compound, symmetry, case, method, remark, substitution energy [eV]
TiTaW, P3m1, "Hf substituting for Ta, 1 in 9", r2SCAN+rVV10, doubtful: it includes the strain energy of another functional's geometry, 0.5